Calculated properties

α-aluminum orthophosphate
functional: r2SCAN with HSE06 band edges
remark: only lower bounds
p-type Fermi-level pinning energy relative to the valence band maximum: 0.60 eV

InAlSb2 (P-4m2)
functional: r2SCAN+rVV10 with HSE06 band edges
p-type Fermi-level pinning energy relative to the valence band maximum: -0.57 eV
n-type pinning energy below the conduction band minimum: -0.13 eV